DFT results

Q: What does SevenNet-0 (machine-learned potential) give for Ag3TeSe3F in R3m?
A: The volume is 26.9 Å³ per atom.

Task: estimate the revTPSS result for a neutral Sc-on-Ni antisite defect (Sc_Ni) in cubic Mg1 Ni4 Sc1 in F-43m, cubic (24-atom cell).
Answer: density of states within about 0.4 eV of the Fermi level 0.713 states/eV per atom

Q: What does DFT-HSE06 give for laurionite-type BaHOCl(010) (9.5 Å film)?
A: The ionization energy is 6.66 eV.

Task: estimate the r2SCAN+rVV10 result for cubic Cu1 Ni4 Se8(001) in F-43m, cubic (9.9 Å film).
Answer: calculated band gap 0.00 eV

Q: What does DFT-HSE06 give for cubic Al1 Mg1 Sc1 Y1(110) in F-43m, cubic (10.0 Å film) (remark: doubtful: it includes the strain energy of another functional's geometry)?
A: The surface energy is 1.20 J/m².

Q: What does DFT-r2SCAN give for tetragonal Fe4 Rh1 Ti5 in P4/mmm, tetragonal (remark: doubtful)?
A: The density of states within about 0.2 eV of the Fermi level is 0.570 states/eV per atom, the spin polarisation near the Fermi level is 4.72 %, the shear modulus (Hill average) is 70.23 GPa, the Young's modulus (Hill average) is 153.0 GPa, the elastic constant C11 is 182.9 GPa and the elastic constant C12 is 2.78 GPa.

Task: estimate the MS2 result for tetragonal Nb1 W1 in P4/nmm, tetragonal.
Answer: density of states within about 0.4 eV of the Fermi level 0.686 states/eV per atom

Q: What does DFT-PBEsol give for a neutral As-on-In antisite defect (As_In) (next to 1 As and 3 P) in monoclinic As1 Ga1 In2 P2 in Cm, monoclinic (36-atom cell, from the pure elements)?
A: The formation energy is 1.82 eV.

Q: What does vdW-DF2 give for a (100) surface slab of Ag1 Hf1 Zn1 (about 8 Å thick (on the ordered crystal's own axes))?
A: The density of states within about 0.2 eV of the Fermi level is 0.819 states/eV per atom.

Task: estimate the vdW-DF3-opt2 result for Bi substituting for Se in Cu2HgGeS2Se2 in C2 (1 in 8).
Answer: calculated gap between filled and empty levels 0.000 eV

Task: estimate the DFT-PBEsol result for a neutral Sr vacancy (V_Sr) in tetragonal Au7 Sr2 Zn1 in P-4m2, tetragonal (30-atom cell).
Answer: density of states within about 0.4 eV of the Fermi level 0.354 states/eV per atom

Task: estimate the DFT-PBEsol result for orthorhombic Nb1 Pt1(100) in Pmma, orthorhombic (6.9 Å film).
Answer: density of states within about 0.2 eV of the Fermi level 1.087 states/eV per atom

Q: What does WC give for hexagonal Au3 Cu1(10-10) in P6_3/mmc, hexagonal (9.7 Å film)?
A: The surface energy is 1.40 J/m².

Q: What does WC give for orthorhombic ordered Mg0.5Cd0.5S(010) in Pmmn, orthorhombic (10.6 Å film)?
A: The ionization energy is 5.29 eV.

Task: estimate the DFT-HSE06 result for tetragonal Mg1 Pt2 Sr1 Zn1(100) in I-4m2, tetragonal (8.3 Å film).
Answer: density of states within about 0.2 eV of the Fermi level 0.443 states/eV per atom

Q: What does MS-B86bl give for Pb substituting for Cu (site 1 of 2) in Cu3AsS4 in I-42m (1 in 15) (remark: doubtful: it includes the strain energy of another functional's geometry)?
A: The substitution energy is 0.87 eV.

Q: What does r2SCAN+D3(BJ) give for orthorhombic O2 S1 Te1 Zr2 in Imma, orthorhombic (remark: doubtful: the cell and its end members may not have kept one structure)?
A: The energy of mixing from ZrOTe and ZrOS in the P4/nmm structure is 52.63 meV/atom.

Task: estimate the MS-B86bl result for a neutral Al vacancy in Pt2Cu2Al in R-3m (35-atom cell).
Answer: density of states within about 0.4 eV of the Fermi level 0.552 states/eV per atom

Q: What does DFT-r2SCAN give for vanadium incorporated on the Ti sublattice in trigonal Ge1 Si2 Ti3 Zr3 in P31m, trigonal (1 in 9)?
A: The lattice constant a is 7.034 Å, the lattice constant c is 3.698 Å, the mean distance from the doped site to its 12 nearest neighbours is 2.908 Å and the change in volume per atom is -0.812 %.

Q: What does DFT-HSE06 give for MgGeAs2 in I-42d?
A: The calculated widest gap near the Fermi level is 1.514 eV and the calculated gap between filled and empty levels is 1.514 eV.

Task: estimate the DFT (LDA) result for the (010) facet of orthorhombic silver aluminium sulfide (AgAlS2) in Pna2_1, orthorhombic (7.9 Å film).
Answer: ionization energy 6.27 eV

Q: What does Stillinger-Weber (force field) give for orthorhombic Cd2 S2 Te1 Zn1 in Imm2, orthorhombic?
A: The volume is 25.9 Å³ per atom.

Task: estimate the r2SCAN+D3(BJ) result for triclinic Nb2 S9 in P-1, triclinic.
Answer: lattice constant a 7.784 Å, lattice constant b 7.853 Å and lattice constant c 8.123 Å

Q: What does HISS give for hexagonal Ni1 Si1 Ti1(10-10) in P-62m, hexagonal (15.7 Å film)?
A: The calculated band gap is 0.00 eV.

Q: What does r2SCAN+SOC give for a neutral Y vacancy (V_Y) (3-fold site) in orthorhombic Ag1 Pd2 Y5 in Fmmm, orthorhombic (32-atom cell)?
A: The density of states within about 0.4 eV of the Fermi level is 1.018 states/eV per atom.

Q: What does r2SCAN+D3(BJ) give for Ga substituting for Cd (site 4 of 4) in Cd4Hg3S6Se in Cm (25% Ga)?
A: The calculated widest gap near the Fermi level is 0.361 eV and the calculated gap between filled and empty levels is 0.000 eV.

Q: What does PET-OMAD-S (machine-learned potential) give for triclinic Cu2 H1 P1 S4 in P1, triclinic?
A: The volume is 16.1 Å³ per atom.

Task: estimate the DFT-PBEsol result for Nb incorporated on the Si sublattice (Nb_Si) in B20 nickel monosilicide (1 in 16).
Answer: substitution energy 0.27 eV

Q: What does MACE-MPA-0 (machine-learned potential) give for tetragonal Al3 Ni2 Pd1(101) in P4/mmm, tetragonal (13.8 Å film)?
A: The surface energy is 1.90 J/m².

Task: estimate the DFT-r2SCAN result for the (100) facet of orthorhombic uranium borocarbide (UBC) in Cmcm, orthorhombic (9.0 Å film).
Answer: work function 3.36 eV

Task: estimate the r2SCAN+rVV10 result for Cd incorporated on the Cu sublattice (Cd_Cu) in tetragonal Cu2 Ge1 Mn1 S4 in I-42m, tetragonal (1 in 8).
Answer: net spin moment of the cell 19.02 μB and largest spin moment on one atom 4.229 μB

Task: estimate the r2SCAN+rVV10 result for a neutral I vacancy (V_I) (site 1 of 2) in monoclinic Co1 I3 in C2/m, monoclinic (32-atom cell, I-rich) (remark: doubtful: the reference from which the result counts may be unsound).
Answer: formation energy 1.65 eV